OH-terminated amorphous SiO2 (4.1 OH nm⁻²), etch step (*O)2Si(OH)2 + H2O(g) + H2O(g) → (*O)Si(OH)3 + *OH + H2O(g) (H2O breaking the Si-O back bond, with a second H2O as the proton's relay; once the site has reacted with 1 H2O), Si center with Si-O distances of 1.62, 1.63, 1.63 and 1.64 Å before reaction, 1.63 Å bond cleaved, 1.45 nm² simulation cell
functional: r2SCAN+rVV10
remark: this method missed its lab check on barriers; a higher saddle may lie on the way; one patch of a glass that a learned potential made; one site of one small amorphous model; the surface is metastable, as it has a lower form
forward barrier from the adsorbed state: 1.17 eV
saddle-point energy relative to the separated-reactant asymptote: -0.25 eV
reverse activation energy relative to the adsorbed products: 0.77 eV

H/Ge(001)-(2×1), H-covered everywhere but the reaction site, reaction GeH3* + H* → GeH2* + H2(g) (elimination from an adsorbed fragment; the group's H leaves with the other site's H) at neighbouring atoms of two dimers in one row (Ge-GeH3 and Ge-H), 2.56 nm² surface cell
functional: HSE06-D3(BJ)//r2SCAN+rVV10 with a CCSD(T) cluster correction
remark: not checked against measurements; no saddle was found
E_a: 2.36 eV

hydroxylated (001) surface of monoclinic ZrO2, bearing 7.5 bridging OH groups per square nanometre, reaction O-H* + O-HfCl3* → (O)2HfCl2* + HCl (later ligand exchange; following O-H* + HfCl4 → O-HfCl3* + HCl; the grafted Hf is bonded to two O and one OH of the surface), 1.07 nm² surface cell
functional: ωB97M-V//r2SCAN+rVV10
remark: r2SCAN+rVV10 missed its lab check on barriers; a lower path may exist; the saddle may be that of another motion
E_a: 2.10 eV
reverse activation energy from the adsorbed products: 0.13 eV
overall energy barrier including desorption (largest rise from any state to a later one): 2.47 eV

Si(100)-(2×1), with one F on each dimer atom, etch step (*Ge)(*Si)SiF2 + HF(g) → (*Ge)SiF3 + *SiH (HF breaking the Si-Si back bond; once the site has reacted with 1 F2; Ge in place of one of the site's Si neighbours), 1.18 nm² cell
functional: HSE06-D3(BJ)//r2SCAN+rVV10
remark: r2SCAN+rVV10 missed its lab check on barriers
forward barrier from the adsorbed state: 1.53 eV
saddle-point energy relative to the separated-reactant asymptote: 1.27 eV
E_a,rev: 2.33 eV
overall energy barrier (largest rise from any state to a later one): 1.53 eV

β-Si3N4(0001) with NH2 and NH coverages of 6.0 and 6.0 nm⁻², etch step (*N)2(*NH)Si(OCH3) + HF(g) + H2O(g) → (*N)2SiF(OCH3)···*NH2 + H2O(g) (HF adding across the Si-N back bond (to *NH), with H2O as the proton's relay), 1.50 nm² surface cell
functional: r2SCAN+rVV10
remark: this method missed its lab check on barriers
forward barrier from the adsorbed state: 1.12 eV
saddle-point energy relative to the separated-reactant asymptote: -0.22 eV
E_a,rev (from an intermediate): 0.39 eV
overall energy barrier (largest increase from any state to a subsequent one, including desorption): 1.54 eV

a-MoO3 with 4.1 OH/nm² (Mo native oxide model), reaction Hf(NO3)4 → Hf(NO3)3* + NO3*, 1.46 nm² supercell
functional: optB88-vdW//r2SCAN+rVV10
remark: r2SCAN+rVV10 missed its lab check on barriers; a higher saddle may lie on the way; an unconfirmed saddle; one patch of a glass that a learned potential made
activation energy E_a referenced to the adsorbed state: 1.47 eV
ΔE‡ relative to the separated reactants: 0.10 eV

clean AlN(000-1) with a 2×2 Al-adatom reconstruction, reaction Ga(C2H5)3(g) → Ga(C2H5)2* + C2H5* (dissociative adsorption; Ga(C2H5)2 goes to the N rest atom and C2H5 to the Al adatom) at an adatom and the nearest rest atom (bare Al and bare N), 1.00 nm² surface cell
functional: rev-vdW-DF2//r2SCAN+rVV10
remark: r2SCAN+rVV10 missed its lab check on barriers
E_a (relative to the adsorbed state): 0.06 eV
ΔE_TS with reactants at infinite separation as reference: -2.47 eV
E_a,rev: 1.03 eV

amorphous Al2O3 with 7.2 OH per nm², carrying the product of O-H* + Ru(PhEt)(Et-chd) → O-Ru(PhEt)(Et-chd·H)*, reaction Ru(PhEt)(Et-chd·H)* + H2 → RuH(PhEt)(Et-chd·H)* + H* (with that H on an atom that held the fragment), 1.11 nm² cell
functional: r2SCAN+rVV10
remark: not checked against measurements; a lower path may exist; one patch of a glass that a learned potential made; the adsorbed and transition states count from slightly different forms of the surface; the reference surface relaxed to a lower form; the slab has a lower form; the surface rearranged as it relaxed
activation energy E_a referenced to the adsorbed state: 0.87 eV